Calculated properties

formula  symmetry  system  method  calculated minimum vertical band gap [eV]  experiment
ordered Ge1.5Si1.5N4  Pm  -  PBE0@PBE  5.716  -
La4TeS3O4  Cm  -0.5% (100) biaxial strain  HSE06@PBE  2.719  -
KLaSn2O6  P4/mmm  -  PBE  2.054  -
half-Heusler LiMgBi  F-43m  -  GW (G₀W₀@PBE)  1.412  band gap 0.4 eV (antifluorite type)
zinc silicon nitride  R3m  -  PBEsol  0.684  -
HfSiC2  R3m  -  r2SCAN  1.597  -
ordered In0.125Ga0.875P  P3m1  +1% (0001) biaxial strain  revPBE  0.967  -
MgSn3O4 (magnesium tin oxide)  Cm  at a pressure of 5 GPa  revPBE  1.141  -